Relaxed structures from a DFT study of Ni on Ga's site at the Ga core of the perfect 60° dislocation in GaAs (F-43m)

They can include metastable forms and reference structures, such as a clean host or a free molecule. Learned potentials proposed many of the starting structures, and made any amorphous part.

The defect in the dipole's cell (As288Ga287Ni, net moment 1 μB), relaxed in r2SCAN:
576
Lattice="18.9511 -19.7375 -0.8986 22.6495 19.7375 0.508 0 0 16.0337" pbc="T T T"
As 24.981 -0.32 -0.223
Ni 27.137 0.575 -0.135
As 23.053 -3.655 0.01
Ga 18.343 -2.878 -0.004
Ga 25.377 -2.788 0.019
Ga 23.205 -6.135 0.139
As 16.104 -3.753 0.085
As 20.644 -16.86 0.209
Ga 23.024 -16.025 0.205
As 23.191 -13.557 0.235
As 25.611 -10.271 0.231
Ga 20.938 -9.438 0.221
As 20.893 -6.969 0.161
As 27.964 -6.915 0.208
Ga 16.271 -6.195 0.221
As 30.334 -3.432 0.203
Ga 16.117 -16.037 0.266
As 16.277 -13.581 0.325
Ga 25.555 -12.762 0.251
Ga 18.582 -12.737 0.264
As 18.632 -10.277 0.266
Ga 27.957 -9.433 0.271
Ga 30.306 -5.981 0.276
Ga 14.067 -9.486 0.383
As 14.014 -7.062 0.388
Ga 11.647 -3.021 0.414
As 11.139 -0.646 0.388
As 11.782 -10.297 0.51
Ga 32.86 -2.747 0.496
Ga 9.475 -6.374 0.619
As 7.162 -7.056 0.722
As 9.473 -3.991 0.743
As 40.426 -0.438 0.663
As 33.49 -0.322 0.728
Ga 35.9 0.441 0.691
As 36.455 2.865 0.836
Ga 5.171 -2.859 0.875
Ga 1.196 0.44 1.046
Ga 32.112 3.952 1
Ga 34.435 7.033 0.957
As 5.71 -0.442 1.071
Ga 8.136 0.33 1.066
As 8.822 2.743 1.137
As 29.878 3.082 1.14
As 32.121 6.343 1.057
Ga 27.561 7.059 1.232
Ga 29.813 10.272 1.161
Ga 11.358 3.45 1.265
As 11.316 6.002 1.251
As 25.315 6.167 1.342
Ga 13.652 6.923 1.327
As 13.658 9.444 1.276
As 27.522 9.483 1.253
Ga 16.003 10.271 1.348
Ga 22.974 10.277 1.349
Ga 25.333 13.585 1.338
Ga 25.46 3.71 1.361
As 18.406 6.15 1.407
Ga 20.712 6.979 1.401
As 20.669 9.442 1.375
As 23.029 12.735 1.379
As 16.065 12.759 1.355
Ga 18.424 13.555 1.396
As 25.505 16.038 1.418
As 14.45 -0.543 1.547
As 16.254 2.834 1.463
As 23.21 2.86 1.505
Ga 18.558 3.684 1.491
As 18.621 16.02 1.457
Ga 20.995 16.861 1.464
As 21.388 -0.433 1.745
As 28.273 -0.433 1.746
Ga 16.682 0.387 1.669
Ga 23.662 0.419 1.706
As 19.529 -3.708 2.022
Ga 21.811 -2.872 1.983
As 26.627 -3.652 2.065
Ga 14.936 -2.929 2.071
Ga 30.238 0.863 2.057
Ga 19.533 -16.023 2.22
Ga 22.04 -12.731 2.239
As 22.096 -10.264 2.228
Ga 24.426 -9.447 2.223
As 17.427 -7.01 2.225
As 24.395 -6.97 2.16
Ga 19.707 -6.164 2.157
Ga 26.722 -6.127 2.187
Ga 28.984 -2.765 2.172
As 17.197 -16.884 2.257
As 19.71 -13.563 2.261
Ga 15.178 -12.732 2.343
As 29.12 -10.317 2.295
Ga 17.486 -9.458 2.274
As 31.478 -6.888 2.311
As 15.201 -10.296 2.373
Ga 12.873 -6.268 2.41
As 12.753 -3.854 2.398
Ga 10.638 -9.526 2.537
Ga 33.855 -6.123 2.455
As 34.015 -3.638 2.505
As 10.615 -7.127 2.596
Ga 36.448 -2.865 2.567
As 36.965 -0.433 2.683
Ga 39.347 0.418 2.674
Ga 6.075 -6.212 2.751
Ga 8.463 -3.096 2.79
Ga 32.553 0.722 2.775
As 6.161 -3.78 2.853
Ga 35.449 3.783 2.859
As 35.536 6.207 2.941
As 2.271 -0.416 3.044
As 33.157 3.079 2.974
As 9.052 -0.729 3.093
Ga 4.65 0.435 3.074
As 5.204 2.864 3.105
Ga 7.653 3.621 3.136
Ga 30.991 7.107 3.085
As 30.964 9.51 3.143
Ga 28.751 3.889 3.16
As 7.76 6.113 3.161
As 28.714 6.299 3.223
Ga 10.14 6.892 3.234
As 12.669 2.704 3.309
As 24.115 9.445 3.342
Ga 12.49 10.321 3.26
Ga 26.395 10.297 3.273
As 26.427 12.736 3.324
Ga 13.148 0.233 3.429
As 26.593 2.885 3.398
Ga 14.99 3.635 3.424
As 14.879 6.121 3.355
As 21.882 6.158 3.41
Ga 17.207 6.965 3.397
Ga 24.166 6.991 3.352
As 17.18 9.442 3.361
Ga 19.509 10.262 3.379
As 19.573 12.728 3.397
Ga 21.901 13.562 3.392
Ga 24.433 16.887 3.438
As 19.769 2.858 3.521
Ga 22.045 3.702 3.491
As 22.098 16.021 3.458
As 17.912 -0.443 3.718
Ga 20.178 0.413 3.71
Ga 27.079 0.465 3.702
As 24.839 -0.434 3.778
As 23.024 -3.705 4.02
Ga 18.345 -2.877 4.005
Ga 25.336 -2.869 4.018
Ga 23.187 -6.168 4.149
As 16.106 -3.752 4.093
As 20.643 -16.86 4.216
Ga 23.023 -16.025 4.213
As 23.189 -13.557 4.243
As 25.609 -10.272 4.238
Ga 20.93 -9.45 4.23
As 20.879 -6.989 4.17
As 27.963 -6.92 4.217
Ga 16.273 -6.193 4.23
As 30.356 -3.457 4.227
Ga 16.117 -16.039 4.273
As 16.274 -13.583 4.333
Ga 25.554 -12.763 4.259
Ga 18.578 -12.741 4.272
As 18.625 -10.285 4.274
Ga 27.956 -9.437 4.28
Ga 30.31 -6.002 4.294
Ga 14.07 -9.482 4.392
As 14.016 -7.059 4.396
Ga 11.648 -3.02 4.423
As 11.14 -0.645 4.396
As 11.786 -10.292 4.518
Ga 32.881 -2.747 4.508
Ga 9.476 -6.373 4.627
As 7.163 -7.054 4.731
As 40.425 -0.437 4.669
As 33.495 -0.321 4.739
Ga 35.905 0.44 4.699
As 9.474 -3.99 4.752
As 36.454 2.865 4.842
Ga 5.172 -2.859 4.883
Ga 32.13 3.963 5.013
Ga 34.441 7.039 4.967
As 5.71 -0.442 5.079
Ga 8.136 0.329 5.075
Ga 1.196 0.44 5.054
As 8.822 2.743 5.146
As 32.128 6.353 5.067
As 29.895 3.103 5.152
Ga 27.562 7.067 5.244
Ga 29.814 10.275 5.17
Ga 11.357 3.45 5.274
As 11.315 6.001 5.259
Ga 13.652 6.922 5.335
As 13.658 9.443 5.286
As 27.523 9.489 5.263
Ga 25.333 13.585 5.345
Ga 25.456 3.723 5.402
As 18.406 6.151 5.415
As 25.316 6.173 5.354
Ga 20.713 6.98 5.41
As 20.67 9.442 5.382
Ga 16.003 10.27 5.357
Ga 22.976 10.274 5.354
As 23.03 12.733 5.385
As 16.066 12.758 5.363
Ga 18.425 13.556 5.404
As 25.505 16.038 5.426
As 16.255 2.834 5.471
As 23.214 2.855 5.51
Ga 18.558 3.685 5.5
As 18.622 16.02 5.465
Ga 20.995 16.862 5.472
As 14.452 -0.543 5.554
Ga 16.684 0.387 5.675
Ga 23.637 0.415 5.739
As 21.375 -0.44 5.759
As 28.277 -0.365 5.801
As 19.525 -3.715 6.032
Ga 21.804 -2.881 5.993
As 26.611 -3.657 6.075
Ga 14.937 -2.928 6.079
Ga 28.959 -2.771 6.145
Ga 30.267 0.901 6.086
Ga 19.533 -16.024 6.228
Ga 22.039 -12.733 6.248
As 22.095 -10.267 6.236
Ga 24.426 -9.451 6.233
As 17.424 -7.013 6.235
As 24.393 -6.975 6.169
Ga 19.703 -6.17 6.166
Ga 26.722 -6.135 6.196
As 17.197 -16.885 6.265
As 19.709 -13.565 6.27
As 29.12 -10.319 6.304
Ga 17.485 -9.46 6.283
As 31.481 -6.895 6.327
Ga 15.18 -12.732 6.352
As 15.201 -10.297 6.382
Ga 12.874 -6.266 6.418
As 12.753 -3.853 6.406
Ga 10.64 -9.524 6.545
Ga 33.857 -6.126 6.465
As 34.02 -3.641 6.518
As 10.617 -7.125 6.604
Ga 36.453 -2.866 6.578
As 36.968 -0.433 6.692
Ga 39.349 0.418 6.683
Ga 6.076 -6.21 6.76
Ga 8.464 -3.095 6.798
Ga 32.572 0.726 6.791
As 6.162 -3.778 6.862
Ga 35.459 3.786 6.868
As 33.169 3.083 6.986
As 35.539 6.209 6.95
As 9.054 -0.727 7.102
As 2.271 -0.416 7.052
Ga 4.649 0.435 7.082
As 5.203 2.864 7.114
Ga 7.652 3.621 7.144
Ga 30.994 7.111 7.095
Ga 28.76 3.897 7.175
As 7.759 6.113 7.169
As 28.716 6.306 7.234
Ga 10.139 6.89 7.243
As 30.965 9.513 7.152
As 12.668 2.703 7.317
Ga 12.491 10.315 7.272
Ga 26.395 10.301 7.283
As 26.428 12.738 7.333
Ga 13.15 0.233 7.436
As 26.597 2.905 7.427
Ga 14.989 3.635 7.432
As 14.878 6.121 7.364
As 21.884 6.156 7.417
Ga 17.206 6.964 7.405
Ga 24.165 6.997 7.362
As 17.18 9.442 7.37
As 24.114 9.449 7.351
Ga 19.509 10.263 7.386
As 19.573 12.728 7.405
Ga 21.902 13.562 7.398
Ga 24.434 16.887 7.446
As 19.769 2.856 7.529
Ga 22.047 3.699 7.5
As 22.099 16.021 7.465
As 17.905 -0.446 7.728
Ga 20.169 0.409 7.723
As 24.828 -0.434 7.797
Ga 27.052 0.491 7.756
As 23.022 -3.707 8.03
Ga 18.342 -2.88 8.014
Ga 25.331 -2.87 8.036
As 16.104 -3.754 8.102
As 20.643 -16.861 8.225
Ga 23.023 -16.025 8.222
As 25.609 -10.273 8.248
Ga 20.93 -9.452 8.238
As 20.878 -6.991 8.179
As 27.961 -6.919 8.227
Ga 16.271 -6.195 8.239
Ga 23.186 -6.17 8.158
As 30.34 -3.436 8.221
Ga 16.119 -16.039 8.283
As 16.275 -13.584 8.343
As 23.189 -13.558 8.252
Ga 25.554 -12.764 8.268
Ga 18.579 -12.742 8.281
As 18.625 -10.286 8.283
Ga 27.956 -9.437 8.289
Ga 30.304 -5.991 8.297
Ga 14.07 -9.483 8.401
As 14.015 -7.06 8.405
Ga 11.649 -3.019 8.431
As 11.142 -0.644 8.406
As 11.786 -10.292 8.527
Ga 32.878 -2.743 8.514
Ga 9.477 -6.372 8.636
As 7.164 -7.053 8.74
As 40.426 -0.438 8.678
Ga 35.911 0.44 8.709
As 9.474 -3.989 8.761
As 33.504 -0.321 8.752
Ga 5.172 -2.858 8.891
As 36.458 2.865 8.853
Ga 32.134 3.964 9.023
Ga 34.442 7.039 8.976
As 5.71 -0.441 9.088
Ga 8.136 0.33 9.083
Ga 1.197 0.44 9.062
As 32.13 6.353 9.076
As 8.821 2.744 9.155
As 29.898 3.106 9.164
Ga 29.815 10.277 9.179
Ga 11.357 3.45 9.282
As 11.315 6.001 9.268
Ga 13.652 6.922 9.346
Ga 27.561 7.07 9.255
As 13.659 9.443 9.297
As 27.523 9.491 9.272
Ga 25.452 3.732 9.43
As 18.405 6.15 9.422
As 25.313 6.181 9.365
Ga 20.711 6.98 9.415
As 20.669 9.442 9.389
Ga 16.004 10.269 9.366
Ga 22.974 10.279 9.361
As 23.029 12.737 9.393
As 16.067 12.757 9.373
Ga 18.426 13.555 9.413
Ga 25.333 13.586 9.354
As 25.505 16.039 9.435
As 16.253 2.833 9.478
As 23.212 2.857 9.521
Ga 18.556 3.684 9.506
As 18.624 16.019 9.475
Ga 20.997 16.861 9.481
As 14.452 -0.543 9.565
Ga 16.684 0.386 9.687
As 21.371 -0.439 9.77
As 28.267 -0.353 9.83
Ga 23.632 0.418 9.763
As 19.524 -3.715 10.04
Ga 21.803 -2.88 10.005
As 26.61 -3.651 10.088
Ga 14.937 -2.929 10.088
Ga 30.265 0.902 10.099
Ga 19.534 -16.024 10.238
As 22.095 -10.267 10.245
Ga 24.426 -9.449 10.242
As 17.424 -7.013 10.243
As 24.394 -6.973 10.179
Ga 19.703 -6.17 10.175
Ga 26.721 -6.13 10.206
Ga 28.957 -2.76 10.155
As 17.198 -16.885 10.275
As 19.71 -13.565 10.279
Ga 22.04 -12.733 10.257
As 29.12 -10.316 10.313
Ga 17.485 -9.46 10.292
As 31.477 -6.882 10.334
Ga 15.18 -12.732 10.361
As 15.2 -10.297 10.391
Ga 12.874 -6.267 10.427
As 12.753 -3.853 10.415
Ga 33.856 -6.123 10.472
As 34.017 -3.639 10.525
Ga 10.64 -9.525 10.554
As 10.617 -7.126 10.613
Ga 36.451 -2.865 10.586
As 36.97 -0.434 10.703
Ga 39.35 0.417 10.692
Ga 6.076 -6.211 10.768
Ga 8.464 -3.096 10.807
Ga 32.571 0.724 10.799
As 6.161 -3.779 10.871
Ga 35.459 3.785 10.877
As 33.169 3.081 10.995
As 35.538 6.208 10.959
As 9.053 -0.728 11.11
As 2.271 -0.416 11.061
Ga 4.649 0.436 11.091
As 5.203 2.864 11.123
Ga 30.993 7.109 11.103
Ga 7.652 3.622 11.154
Ga 28.751 3.895 11.187
As 7.76 6.114 11.179
As 28.715 6.305 11.242
As 30.965 9.512 11.161
As 12.668 2.703 11.325
Ga 10.14 6.892 11.252
Ga 12.489 10.323 11.28
Ga 26.395 10.301 11.292
As 26.428 12.738 11.342
Ga 13.147 0.232 11.445
As 26.589 2.903 11.445
Ga 14.989 3.634 11.44
As 14.879 6.12 11.372
As 21.879 6.16 11.423
Ga 17.208 6.963 11.414
Ga 24.157 7.009 11.367
As 17.181 9.441 11.379
As 24.111 9.458 11.358
Ga 19.51 10.261 11.395
As 19.573 12.727 11.414
Ga 21.902 13.562 11.408
As 19.764 2.856 11.535
Ga 22.038 3.703 11.507
As 22.099 16.021 11.476
Ga 24.433 16.888 11.455
As 17.91 -0.444 11.741
Ga 20.177 0.412 11.739
As 24.829 -0.421 11.812
Ga 27.067 0.488 11.821
As 23.023 -3.701 12.039
Ga 18.344 -2.878 12.023
Ga 25.33 -2.856 12.05
As 16.105 -3.753 12.111
As 20.644 -16.86 12.234
Ga 23.024 -16.024 12.231
Ga 20.931 -9.449 12.247
As 20.88 -6.988 12.187
As 27.962 -6.913 12.236
Ga 16.272 -6.195 12.248
Ga 23.187 -6.164 12.166
As 30.336 -3.416 12.235
Ga 16.118 -16.039 12.292
As 23.19 -13.556 12.261
Ga 25.555 -12.761 12.277
Ga 18.579 -12.742 12.29
As 18.626 -10.285 12.291
As 25.61 -10.269 12.257
Ga 27.957 -9.432 12.298
Ga 30.301 -5.976 12.308
As 16.275 -13.584 12.351
Ga 14.069 -9.485 12.41
As 14.015 -7.062 12.414
Ga 11.647 -3.02 12.44
As 11.139 -0.645 12.415
As 11.783 -10.296 12.536
Ga 32.873 -2.739 12.521
Ga 9.477 -6.373 12.644
As 7.163 -7.054 12.749
As 40.426 -0.438 12.688
Ga 35.907 0.439 12.718
As 9.473 -3.99 12.77
As 33.501 -0.32 12.76
Ga 5.172 -2.859 12.9
As 36.456 2.864 12.863
Ga 32.126 3.953 13.031
Ga 34.438 7.034 12.985
As 5.71 -0.442 13.097
Ga 8.136 0.33 13.092
Ga 1.196 0.44 13.072
As 32.124 6.344 13.084
As 8.822 2.743 13.163
As 29.893 3.083 13.167
Ga 29.815 10.275 13.187
Ga 11.358 3.45 13.291
As 11.316 6.001 13.276
Ga 27.561 7.067 13.266
As 13.659 9.444 13.302
As 27.523 9.489 13.281
Ga 25.444 3.76 13.441
As 18.405 6.149 13.432
As 25.304 6.2 13.367
Ga 13.652 6.922 13.352
Ga 20.712 6.979 13.426
As 20.669 9.442 13.399
Ga 16.003 10.27 13.374
Ga 22.974 10.278 13.373
As 23.029 12.736 13.403
As 16.065 12.758 13.381
Ga 18.425 13.555 13.421
Ga 25.333 13.585 13.363
As 25.505 16.039 13.444
As 16.253 2.832 13.488
As 23.207 2.863 13.519
Ga 18.557 3.683 13.516
As 18.622 16.02 13.484
Ga 20.995 16.861 13.49
As 14.449 -0.545 13.573
Ga 16.681 0.385 13.694
As 21.391 -0.426 13.787
Ga 23.668 0.429 13.803
As 19.53 -3.707 14.049
Ga 21.81 -2.866 14.014
As 28.168 -0.31 13.952
As 26.617 -3.64 14.094
Ga 14.935 -2.93 14.096
Ga 30.218 0.871 14.118
Ga 19.534 -16.023 14.247
As 24.397 -6.965 14.187
Ga 19.708 -6.163 14.183
Ga 26.724 -6.12 14.216
Ga 28.945 -2.698 14.16
As 17.198 -16.885 14.284
As 19.711 -13.563 14.287
Ga 22.041 -12.73 14.266
As 22.097 -10.262 14.254
As 29.12 -10.316 14.32
Ga 17.487 -9.458 14.3
Ga 24.428 -9.444 14.252
As 17.428 -7.01 14.252
As 31.478 -6.886 14.338
Ga 15.178 -12.733 14.369
As 15.201 -10.297 14.399
Ga 12.871 -6.271 14.435
As 12.751 -3.857 14.423
Ga 33.855 -6.121 14.48
As 34.013 -3.637 14.533
Ga 10.633 -9.533 14.562
As 10.612 -7.132 14.621
Ga 36.447 -2.865 14.594
As 36.967 -0.434 14.712
Ga 39.348 0.418 14.702
Ga 6.075 -6.211 14.777
Ga 8.463 -3.096 14.816
Ga 32.541 0.715 14.799
As 6.161 -3.779 14.879
Ga 35.45 3.781 14.886
As 33.159 3.07 15.004
As 35.536 6.205 14.967
As 9.052 -0.729 15.119
As 2.271 -0.416 15.07
Ga 4.649 0.435 15.099
As 5.204 2.864 15.131
Ga 30.98 7.091 15.11
Ga 7.653 3.621 15.162
Ga 28.711 3.84 15.181
As 7.761 6.114 15.187
As 28.701 6.268 15.247
As 30.957 9.498 15.168
As 12.668 2.703 15.334
Ga 10.14 6.892 15.259
Ga 12.49 10.322 15.285
Ga 26.394 10.3 15.301
As 26.545 2.811 15.392
Ga 14.989 3.634 15.449
As 14.879 6.12 15.38
As 21.881 6.157 15.435
Ga 17.207 6.964 15.422
Ga 24.161 7.003 15.383
As 17.18 9.442 15.387
As 24.112 9.454 15.37
Ga 19.509 10.262 15.404
As 19.572 12.728 15.422
As 26.427 12.738 15.351
Ga 21.901 13.562 15.417
Ga 13.148 0.232 15.454
As 19.767 2.857 15.546
Ga 22.047 3.698 15.514
As 22.098 16.021 15.484
Ga 24.433 16.887 15.463
As 17.905 -0.444 15.747
Ga 20.17 0.411 15.741
